Computed values

aluminium nitride, Pt dopant on an Al site (Pt_Al), charge state 0, 3 unpaired spins, defect concentration 1e20 cm⁻³, isotropic average by r2SCAN + T-matrix and Boltzmann transport (remark: this method missed its lab check; leaves out scattering by the defect's spin or reorientation) => lattice thermal conductivity reduction at 300 K 65 %, thermal resistivity increment ΔW (300 K) 5.3 m K/kW
amorphous InGaZnO4 cooled from the melt at 270 K/ps, O atom (bonded to 3 Ga; to 1 In and 2 Ga without the defect; 3.38 Å from the defect) at interstitial H (charge -1; as a hydroxyl; nearest metals Ga at 2.2 Å, Ga at 2.3 Å, Ga at 2.6 Å, Zn at 2.7 Å and Ga at 2.8 Å) by LAK on r2SCAN geometries (remark: such values missed their lab check; a learned potential made the glass; metals trap two of the electrons, and in HSE06 such forms are almost never as stable as charge +1; includes a lasting rearrangement of the glass) => ¹⁷O NMR quadrupolar coupling parameter C_Q 5.27 MHz